Compound & Space group & Case & Theory & Remark & Result \\
\hline
HBr on unpassivated, bare Rh(111) & - & coverage 1.01 per nm², reacted: split into Br (on Rh) and H (on Rh), 1 Br-H bond opened & r²SCAN+rVV10 & this method missed its lab check; other products may be lower & reactive adsorption energy from the gas (negative if exothermic) -2.50 eV \\
amorphous InGaZnO4 with 6.9 OH per nm² & - & tetrakis(dimethylamido)hafnium adsorbed on a full inhibitor layer of butanethiol (bound by BuSH + OH* → C4H9S* + H2O; 5.2 per nm²), 1.16 nm² cell & optB88-vdW//r²SCAN+rVV10 & not checked against measurements; one patch of a glass that a learned potential made; the slab has a lower form & non-dissociative adsorption energy (negative if bound) -1.03 eV \\
gas-phase dissociative ionization e⁻ + GeEt4 → GeEt3 + C2H5⁺ + 2 e⁻ & - & - & r²SCAN-D4//ωB97X-D3(BJ) & not checked against measurements & thermochemical threshold at 0 K 11.24 eV \\
breakup of a free Zn(NCO) molecule into atomic zinc and NCO⁻ on electron capture & - & - & CCSD(T)//ωB97X-D3(BJ) & not checked against measurements & thermochemical threshold at 0 K -1.56 eV \\
aqueous cleavage of the Si-O bond of Si(OH)2-O in the ring Si(OH)2O(SiH2O)4 (a cluster model of SiO2) by water & - & associative pathway in pure water, 3 extra explicit H2O & r²SCAN-D4/SMD//B3LYP-D4 & this method missed its lab check & relative Gibbs energy of the pre-reactive complex (25 °C, separated reactants as zero) 1.5 kJ mol⁻¹; ΔG_TS1 relative to the sum of the isolated reactants (Si–O bond making, T = 25 °C) 48.3 kJ mol⁻¹; ΔG for forming the first intermediate, an adduct, from the separate reactants at 25 °C 44.7 kJ mol⁻¹; relative Gibbs energy of the adduct INT2 (25 °C, separated reactants as zero) 69.3 kJ mol⁻¹; Gibbs energy ΔG at 25 °C of the third intermediate (an adduct) referenced to infinitely separated reactants 67.7 kJ mol⁻¹; free energy of the product complex with respect to the isolated reactants at 25 °C 15.1 kJ mol⁻¹ \\
Cu & Fm-3m & W_Cu–P_Cu defect pair, separated by 4.45 Å, their lattice sites by 4.37 Å, 2 host atoms adjacent to both, 108-site supercell & r²SCAN & - & d_min(P-Cu) 2.50 Å; distance of the phosphorus atom from its nominal lattice position 0.06 Å \\
the aqueous reaction SiH2F(GeH3) + H2O → SiHF(OH)(GeH3) + H2 & - & undissociated molecules at 1 mol/L in pure water, no explicit solvent & r²SCAN-D4/SMD//B3LYP-D4 & checked against only a few measurements & reaction Gibbs energy ΔrG at 25 °C -87.5 kJ mol⁻¹ \\
aqueous cleavage of the B-O bond of B(OH)2-OSi(OH)3 (a cluster model of borosilicate glass) by HF with HCl & - & explicit solvation by 3 extra waters, 1 molar etchant in preassociated form, associative channel & LC-ωPBE-D3(BJ)/SMD//B3LYP-D4 & this method missed its lab check; the change with temperature is unreliable & base-10 logarithm of the per-bond Eyring rate in s⁻¹ at 80 °C and a pre-associated etchant concentration of 1 mol L⁻¹ 5.5 \\
NH3-mediated Si–O bond hydrolysis in Si(OSiH3)F2–OSiH3 (SiO2 cluster model) in water & - & 3 extra explicit H2O, [etchant] = 1 M, associative alternative to the lowest pathway found & ωB97M-V/C-PCM//B3LYP-D4 & this method missed its lab check & activation free energy at 25 °C (largest rise from the reactants or any earlier minimum) 59.8 kJ mol⁻¹ \\
otherwise saturated H/Si(001)-(2×1) surface & - & reaction GeH3Cl(g) → GeH3* + Cl* (dissociative adsorption) at the two atoms of one dimer (bare Si and bare Si), lateral cell size 2.36 nm² & rev-vdW-DF2//r²SCAN+rVV10 & not checked against measurements & reactant Ead (negative for exothermic adsorption) -0.55 eV; product energy relative to the isolated reactants -2.67 eV \\
free pair of neutral phosphorus and rubidium atoms & - & lowest-energy state found, with respect to the isolated atoms & scalar-relativistic ωB97M-V & not checked against measurements & potential energy of interaction with the atoms 0.5 Å apart 1130.4 eV; potential energy of interaction with the atoms 0.6 Å apart 636.2 eV; potential energy of interaction with the atoms 0.7 Å apart 388.6 eV; potential energy of interaction with the atoms 0.8 Å apart 254.9 eV; potential energy of interaction with the atoms 0.9 Å apart 173.8 eV; potential energy of interaction with the atoms 1 Å apart 117.8 eV \\
monoclinic HfO2 & P21/c & As_Hf center, spin-1/2 center with charge -2 and roughly C1 symmetry & r²SCAN on HSE06 geometries & this charge is never the stable one & total spin-up minus spin-down population of the As atoms 0.60 electrons; total spin-up minus spin-down population of the Hf atoms 0.07 electrons; total spin-up minus spin-down population of the O atoms 0.33 electrons \\
clean Ge(001) 2×1 & - & reaction AsH3(g) → AsH2* + H* (dissociative adsorption; AsH2 goes to the Si atom and H to the Ge atom) at the two atoms of one dimer (bare Ge and bare Si), lateral cell area of 2.56 nm² & RPBE//r²SCAN+rVV10 & r2SCAN+rVV10 missed its lab check on barriers & ΔE‡ (from the adsorbed state) 0.64 eV; ΔE‡ measured from the infinitely separated reactants 0.33 eV; reverse reaction barrier 1.58 eV \\
amorphous oxide with a metal composition of In:Ga:Zn = 5:1:3 & - & O atom (bonded to 3 In and 1 Zn; 3.47 Å from the defect) at interstitial H (charge +1; as a hydroxyl; nearest metals Zn at 2.4 Å, In at 2.7 Å, In at 2.9 Å, In at 2.9 Å and In at 2.9 Å) & r²SCAN & not checked against measurements; a learned potential made the glass; includes a lasting rearrangement of the glass; without the cell's charged background, about 0.2 eV higher per unit of positive charge; with the core hole its sign may differ & initial-state O 1s core-level binding energy shift relative to the O average in the defect-free film 0.18 eV; O 1s binding energy shift without final-state effects, relative to the same atom in the absence of the defect 0.09 eV \\
bare rutile TiO2(110) & - & reaction SiMe3(NMe2) → SiMe3* + NMe2* (dissociative adsorption), 1.15 nm² cell & rev-vdW-DF2//r²SCAN+rVV10 & r2SCAN+rVV10 missed its lab check on barriers; sensitive to the slab's thickness & ΔE‡ (from the adsorbed state) 0.94 eV; ΔE‡ measured from the infinitely separated reactants 0.02 eV; reverse reaction barrier 1.79 eV; overall barrier height, largest energy difference between any state and a later, higher one 0.94 eV \\
amorphous oxide with a metal composition of In:Ga:Zn = 4:2:3 & - & Zn atom (neighbours O at 1.84, 1.91, 2.02 and 2.18 Å; nearest metal In at 2.98 Å; 3.22 Å from the defect) at interstitial H (charge +1; as a hydroxyl; nearest metals In at 2.7 Å, Ga at 2.7 Å, In at 2.8 Å, In at 2.8 Å and Ga at 3.2 Å) & HSE06 ΔSCF on r²SCAN geometries & not checked against measurements; a learned potential made the glass; without the cell's charged background, about 0.2 eV higher per unit of positive charge & Zn 2p core-level binding energy shift relative to the Zn average in the defect-free film 0.43 eV \\
a single W adatom on one layer of pseudomorphic Ag on Mo(110) & - & - & GGA-PBEsol & the same calculation in r2SCAN+rVV10 missed its lab check on metal adatoms; the clean slab's structure differs between functionals; the added element's arrangement is assumed & ΔE_ads from the free atom (negative = exothermic) -3.211 eV \\
baddeleyite (ZrO2) & - & N_O–Si_Zr center, O site (3 × Zr, 2.05–2.16 Å), q = +3 & r²SCAN & such values missed their lab check & initial-state O 1s core-level binding-energy shift relative to the perfect crystal (single atom 1.9 Å from the defect center, lower value of the 2 inequivalent sites at that distance) 2.07 eV; O 1s BE shift vs. defect-free bulk in the initial-state approximation (single atom 1.9 Å from the defect centre, higher-valued of 2 environments at this distance) 2.45 eV; initial-state shift in O 1s core-electron binding energy (ΔCEBE) from its perfect-crystal value, for a single atom 2.2 Å from the defect center 0.78 eV; initial-state shift in O 1s core-electron binding energy (ΔCEBE) from its perfect-crystal value, for a single atom 2.3 Å from the defect center 0.88 eV; initial-state O 1s core-level binding-energy shift relative to the perfect crystal, averaged over 2 atoms 2.7 Å from the defect center 0.90 eV; initial-state O 1s core-level binding-energy shift relative to the perfect crystal (single atom 3.1 Å from the defect center, lower value of the 2 inequivalent sites at that distance) 0.59 eV \\
surface reaction Ru(CO)3_ads → Ru(CO)2_ads + CO_ads over Ru(0001) & - & - & r²SCAN+rVV10//rev-vdW-DF2 & this method puts whole depositions too far uphill & ΔE of reaction with adsorbates at infinite separation -0.18 eV \\
gaseous GeH3(OiPr)⁻ & - & doublet, anion of: isopropoxygermane & ωB97X-D3(BJ) & the ion is at best metastable & zero-point energy EZP 3.186 eV \\
zinc-blende GaAs & F-43m & N on As's site next to a vacancy of As, charge +1, atom: As with 4 Ga at 2.45 to 2.51 Å, 3.9 Å from the defect & PBEsol ΔSCF on r²SCAN geometries & such values missed their lab check; one k-point can split like atoms by about 0.3 eV & ΔEB(As 3d) relative to the perfect crystal 0.36 eV \\
non-crystalline Si3N4 with 4.3 surface NH2 and 4.3 surface NH per square nanometer & - & reaction N-H* + Ru(dmpd)2 → N-Ru(dmpd)* + Hdmpd (Ru(dmpd)2 = bis(2,4-dimethylpentadienyl)ruthenium) at a full inhibitor layer of acetic acid (bound by AcOH + NH2* → C2H3O2* + NH3; 4.3 per nm²), less one molecule per cell,, slab cell with a surface area of 1.16 nm² & r²SCAN+rVV10 & not checked against measurements; a spectator ligand has slipped on or left its metal; its edge-sharing tetrahedra may be unusually reactive; one patch of a glass that a learned potential made; the slab has a lower form & transition-state level, with the zero of energy at the separated reactants 2.19 eV; barrier height measured from the adsorbed state 3.08 eV; change in transition-state energy due to the inhibitor (inhibited − uninhibited, most favorable site on each) 1.90 eV; reaction energy before product desorption, relative to the separated reactants 1.16 eV \\
fluorinated In2O3(111) (bixbyite), 3.4 bridging F per nm², after replacing each of 0.6 O per nm² with 2 F & - & A = 1.78 nm² per surface cell & r²SCAN+rVV10 & - & broken back-bond count per simulation cell 0.0 \\
bare (110) face of tungsten & - & reaction MoCp2H2 → MoH(C5H5)2* + H* (MoCp2H2 = bis(cyclopentadienyl)dihydridomolybdenum) at a full inhibitor layer of (dimethylamino)trimethylsilane (bound by SiMe3(NMe2) → SiC5H14N* + ½ H2; 2.0 per nm²), slab cell with a surface area of 1.48 nm² & optB88-vdW//r²SCAN+rVV10 & not checked against measurements; the inhibitors move aside, over an unknown barrier; the top may be a constrained point on the way into the layer & transition-state level, with the zero of energy at the separated reactants 0.22 eV; change in transition-state energy due to the inhibitor (inhibited − uninhibited, most favorable site on each) 4.48 eV \\
phosphosilicate glass with one P to eight Si (modelled as Si32P4O74) & - & reaction Si-O + NH3 → Si-NH2 + H-O of one molecule with one Si-O bond, at one 1.62 Å bond picked as typical, with the attacked Si bonded to 4 O, and the leaving O to 2 Si at an angle of 131° to the bond, at the transition state & r²SCAN+rVV10 & the glass is a bond-switching model & imaginary frequency (rest of the glass fixed) 166 cm-1; d(Si–O) between the attacked and leaving atoms 2.66 Å; interatomic distance from the attacked Si center to the N of the reacting molecule 1.80 Å; distance d(N–H) between the molecule's N and the H being transferred 1.08 Å; distance of the transferred hydrogen atom from the leaving oxygen atom 1.55 Å \\
the aqueous cleavage of the Si-C bond of Si(OH)3-CH(SiH3)2 (a cluster model of SiC or SiCO) by acid hydrolysis with H3O⁺ & - & 3 further explicit waters, etchant at 1 mol/L, dissociative path & PBE0-D3(BJ)/SMD//B3LYP-D4 & this method missed its lab check; no saddle was found, so a constrained structure stands in for it; probably too high, as the hydronium must stay beside the bond & free energy of the Si–O bond-forming transition state TS3 relative to the isolated reactants at 25 °C 130.9 kJ mol⁻¹ \\
GaN & P63mc & Zr substituting for Ga at the I1 intrinsic stacking fault on (0001), charge state +1 & r²SCAN & - & QTAIM charge of Zr in the site adjacent to the fault plane 2.31 e; shortest interatomic distance from Zr at the site adjacent to the fault plane (closest site) 2.051 Å; Bader charge of Zr far from the fault 2.32 e; nearest-neighbor distance of Zr far from the fault 2.052 Å \\
wurtzite AlN with oxygen substituted on 6.25% of anion sites and a compensating cation-vacancy concentration of 2.08% of cation sites & - & (0001) film at 0% biaxial strain, Al47N45O3 cell, single domain & GGA-PBEsol & the same calculation in r2SCAN+rVV10 missed its lab check & d33,f (clamped film, out-of-plane) 4.63 pm/V \\
gaseous MnH(CO)5 & - & name: pentacarbonylhydridomanganese & ωB97X-D3(BJ) & - & maximum C-Mn-H angle 180 deg \\
HF-mediated Si–O bond hydrolysis in Si(OH)3–OSi(OH)3 (SiO2 cluster model) in water & - & 3 additional explicit H₂O, etchant at 1 mol L⁻¹, associative reaction path & ωB97M-V/C-PCM//B3LYP-D4 & this method missed its lab check; the change with temperature is unreliable & decadic logarithm of the Eyring–Polanyi rate per bond in s⁻¹ at 80 °C with etchant at 1 mol dm⁻³ -3.7 \\
ruthenium cluster (n = 6) on a monolayer MoS2 support & - & lowest-energy structure found, unreacted with the surface & HSE06+D3(BJ)//r²SCAN+rVV10 & the same calculation in r2SCAN+rVV10 missed its lab check; its magnetic state differs between methods & cluster binding energy per atom vs. separated adatoms on the surface (positive = bound) 1.00 eV; per-atom atomisation energy of the adsorbed cluster into gas-phase atoms, leaving the clean slab 3.70 eV \\
amorphous oxide with a metal composition of In:Ga:Zn = 1:3:2 & - & H atom (neighbours In at 1.69 Å (which has 4 O), Ga at 2.15 Å (4 O), In at 2.20 Å (4 O); nearest O at 2.37 and 2.48 Å; H at 2.20 Å) at an O vacancy holding two H (charge 0; as two H on metals; the missing O was bonded to 2 In and 1 Ga; nearest metals In at 1.8 Å, Ga at 1.8 Å, In at 2.3 Å, Ga at 3.1 Å and Ga at 3.2 Å) & r²SCAN & such values missed their lab check, which had only other elements; a learned potential made the glass & ²H quadrupole coupling C_Q (eQV_zz/h) 0.076 MHz; quadrupolar asymmetry 0.13 \\